DFT results

When tetragonal BaSrCl2F2 [P4mm] is calculated with DFT-r2SCAN, the modulus of the strontium nuclear quadrupole coupling e²Qq/h is 14.0 MHz, the highest NQR transition frequency for Sr is 2.33 MHz, the principal component of the electric field gradient at the fluorine site is -1.18 ×10²¹ V/m² and the F quadrupolar asymmetry parameter ηQ is 0.79.
We ran r2SCAN+rVV10 on triclinic C16H15F3N2S [P-1] and found that its m*_DOS (electrons) is 8.6 m_0, its electron effective density of states (Nc) at room temperature is 6.4e+20 cm^-3, its spacing of the two lowest CBs is 0.02 eV, its hole effective mass is 7.7 m_0, its hole density-of-states effective mass is 6.5 m_0 and its valence-band effective DOS at room temperature is 4.2e+20 cm^-3.
We ran r2SCAN+rVV10 on tetragonal Rb2BaPa2S7 [I4/mmm] and found that its number of 4p electrons per rubidium atom in filled states is 6.0, its centre of gravity of the occupied Rb 4p states with respect to the top of the valence band is -10.09 eV, its number of 5p electrons per barium atom in filled states is 6.0, its centre of gravity of the occupied Ba 5p states with respect to the top of the valence band is -12.89 eV, its number of 6d electrons per protactinium atom in filled states is 2.9 and its number of 5f electrons per protactinium atom in filled states is 1.7.
When hexagonal strontium manganite (SrMnO3) [P63mc] is calculated with r2SCAN+U, the m*_DOS (electrons) is 3.3 m_0, the electron effective density of states (Nc) at room temperature is 1.5e+20 cm^-3, the spacing of the two lowest conduction bands in the spin channel of the CBM is 0.00 eV, the hole effective mass is 2.0 m_0, the hole density-of-states effective mass is 2.0 m_0 and the valence-band effective DOS at room temperature is 7.1e+19 cm^-3.